Simulation summary

* Ni9In7Ga2 in P6/mmm: phonons alone in r2SCAN, at 300 K electronic mean free path ℓ at T = 300 K calculated with r²SCAN 18.6 nm
* Ca2NNa5 in P-3m1, trigonal: phonons alone in r2SCAN, at 300 K electronic mean free path ℓ at T = 300 K calculated with r²SCAN 33.7 nm
* B2Mg6N in P-6m2, hexagonal: phonons alone in r2SCAN, at 300 K electronic mean free path ℓ at T = 300 K calculated with r²SCAN 14.8 nm
* C3Nb2Sc2Sn in P63/mmc, hexagonal: phonons alone in r2SCAN, at 300 K electronic mean free path ℓ at T = 300 K calculated with r²SCAN 8.5 nm
* BC9Li2 in Amm2, orthorhombic: phonons alone in r2SCAN, at 300 K electronic mean free path ℓ at T = 300 K calculated with r²SCAN 32.8 nm
* Au5Tb3Zn6 in Immm, orthorhombic: phonons alone in r2SCAN, at 300 K electronic mean free path ℓ at T = 300 K calculated with r²SCAN 5.1 nm
* C3TiV2 in P-3m1, trigonal: phonons alone in r2SCAN, at 300 K electronic mean free path ℓ at T = 300 K calculated with r²SCAN 2.9 nm
* CuRhTe2 in P-3m1, trigonal: phonons alone in r2SCAN, at 300 K electronic mean free path ℓ at T = 300 K calculated with r²SCAN 6.5 nm
* MgHfIr2 in Fm-3m: phonons alone in r2SCAN, at 300 K electronic mean free path ℓ at T = 300 K calculated with r²SCAN 121.9 nm
* Au4Cu8SrZn in I4/mcm, tetragonal: phonons alone in r2SCAN, at 300 K electronic mean free path ℓ at T = 300 K calculated with r²SCAN 15.9 nm
* SeTe2Y in Cmcm, orthorhombic: phonons alone in r2SCAN, at 300 K electronic mean free path ℓ at T = 300 K calculated with r²SCAN 10.3 nm
* Cu4Lu3MgSn4 in P-43m, cubic: phonons alone in r2SCAN, at 300 K electronic mean free path ℓ at T = 300 K calculated with r²SCAN 11.0 nm
* As2Cu6Rb in I4/mmm, tetragonal: phonons alone in r2SCAN, at 300 K electronic mean free path ℓ at T = 300 K calculated with r²SCAN 5.4 nm
* C6HfNb2Ta9 in P31m, trigonal: phonons alone in r2SCAN, at 300 K electronic mean free path ℓ at T = 300 K calculated with r²SCAN 15.0 nm
* Li2PdAu in P4/mmm: phonons alone in r2SCAN, at 300 K electronic mean free path ℓ at T = 300 K calculated with r²SCAN 27.9 nm
* Mg6Pd3Sn in P-3m1, trigonal: phonons alone in r2SCAN, at 300 K electronic mean free path ℓ at T = 300 K calculated with r²SCAN 13.7 nm
* DyCuZnSi2 in I-4m2: phonons alone in r2SCAN, at 300 K electronic mean free path ℓ at T = 300 K calculated with r²SCAN 9.9 nm
* AuPd2Zn in P4/mmm, tetragonal: phonons alone in r2SCAN, at 300 K electronic mean free path ℓ at T = 300 K calculated with r²SCAN 38.2 nm
* Sc2PS in R-3m: phonons alone in r2SCAN, at 300 K electronic mean free path ℓ at T = 300 K calculated with r²SCAN 9.4 nm
* MnP-type PdSn: phonons alone in r2SCAN, at 300 K electronic mean free path ℓ at T = 300 K calculated with r²SCAN 14.8 nm
* GeLi6Sn in P4/mmm, tetragonal: phonons alone in r2SCAN, at 300 K electronic mean free path ℓ at T = 300 K calculated with r²SCAN 8.4 nm
* B2NZr2 in P-6m2, hexagonal: phonons alone in r2SCAN, at 300 K electronic mean free path ℓ at T = 300 K calculated with r²SCAN 8.9 nm
* BePtSc in Cmcm, orthorhombic: phonons alone in r2SCAN, at 300 K electronic mean free path ℓ at T = 300 K calculated with r²SCAN 5.5 nm
* Li2N4Zr3 in R-3m, rhombohedral: phonons alone in r2SCAN, at 300 K electronic mean free path ℓ at T = 300 K calculated with r²SCAN 2.0 nm